1T-zirconium ditelluride (space group P-3m1, No. 164); r²SCAN+D3(BJ); volume: 31 A^3/atom
ScAlN2 (space group I41/amd, No. 141), (001) biaxial strain, ε = -0.75%; r²SCAN; volume: 10 A^3/atom
BaAl2PtAu (space group I4mm); r²SCAN+SOC; volume: 22 A^3/atom
Hf2ZrS2Se4 (space group C2/m, No. 12), (001) biaxial strain, ε = -2%; PET-OMat-S+D3(BJ) (machine-learned potential); volume: 23 A^3/atom